Within r2SCAN meta-GGA, Cr1 Cu3 Ni12 [P4/mmm, tetragonal] is found to have a states at the Fermi level per eV per atom of its element (Cr 3d) of 1.19, a states at the Fermi level per eV per atom of its element (Ni 3d) of 0.87 and a states at the Fermi level per eV per atom of its element (Cu 3d) of 0.23.
Ge2 La6 Rh1 [P-62m, hexagonal] was studied in r2SCAN meta-GGA, where its states at the Fermi level equals 1.11 per eV per atom.
Within r2SCAN+rVV10, Ge1 La1 O1 Ru1 [P4/nmm, tetragonal] is found to have a wavelength (dip in reflectance) of 700 nm and a reflectance (dip in reflectance) of 22 %.
Within r2SCAN meta-GGA, Ge2 La1 Mg1 Zn2 [P-3m1, trigonal] is found to have a mean Bader charge (La) of 1.45 e, a mean Bader charge (Mg) of 1.56 e, a mean Bader charge (Zn) of -0.21 e and a mean Bader charge (Ge) of -1.30 e.